Simulation summary

Na$_4$OI$_2$(001) [I4/mmm] covered by sodium fluoride (100) [Fm$\bar{3}$m] was studied in r2SCAN+rVV10, where its work of separation equals 0.225 J/m², its shortest distance across equals 2.58 Å and its interface dipole equals -0.540 eV.

a platinum(111) contact to 1L-Bi$_2$Te$_3$ was studied in r2SCAN+rVV10, where its unrelaxed work of separation equals 1.62 J/m², its spacing equals 2.26 Å, its work function of the contact equals 5.72 eV and its change of vacuum level on adding the sheet equals -1.05 eV.

Within r2SCAN+rVV10, silver(100) [Fm$\bar{3}$m] covered by ruthenium dioxide (110) [P4$_2$/mnm], fit 2 is found to have a work of separation of 1.46 J/m², a shortest distance across of 2.14 Å and a contact potential of 1.20 eV.

tantalum oxynitride (100) [P2$_1$/c] covered by lithium chloride (100) [Fm$\bar{3}$m] was studied in r2SCAN+rVV10, where its work of separation equals 0.643 J/m², its shortest distance across equals 1.92 Å and its interface dipole equals -1.18 eV.

rubidium telluride (111) [Fm$\bar{3}$m] on Ba$_4$Ta$_2$O$_9$(0001) [P6$_3$/m] was studied in r2SCAN+rVV10 with HSE06 band edges, where its valence offset (film less substrate) equals 0.681 eV and its conduction offset (film less substrate) equals -2.40 eV.

Within r2SCAN+rVV10 with HSE06 band edges, Fm-3m BaO(100) on Pm-3m CsBr(100) is found to have a valence offset (film less substrate) of 0.775 eV and a conduction offset (film less substrate) of -1.56 eV.

the Zr$_3$Te(101) surface in I$\bar{4}$, tetragonal was studied in r²SCAN, where its surface energy equals 1.27 J/m2.

Within dielectric-dependent PBE0, the 4H-SiC/LaO$_{0.91}$N$_{0.39}$ interface (remark: a learned potential made the glass) is found to have a calculated insulator gap of 2.80 eV.

Im-3m Mo(110) on Pm-3m SrTiO3(110) was studied in r2SCAN+rVV10 (remark: this method failed a lab check: work of separation), where its work of separation equals 1.97 J/m².

Fm-3m NaCl(100) on Pm-3m LaAlO3(110) was studied in r2SCAN+rVV10, where its work of separation equals 0.398 J/m², its shortest distance across equals 2.28 Å and its interface dipole equals -0.761 eV.

Within r2SCAN+rVV10 with HSE06 band edges, bismuth oxyiodide (001) [P4/nmm] on barium tritelluride (100) [P$\bar{4}$2$_1$m], fit 2 is found to have a valence offset (film less substrate) of -1.29 eV and a conduction offset (film less substrate) of -0.665 eV.

Y$_3$Au on a zirconia substrate was studied in r²SCAN (remark: a learned potential made the glass; this method failed a lab check: effective work function on HfO₂), where its effective work function equals 3.60 eV.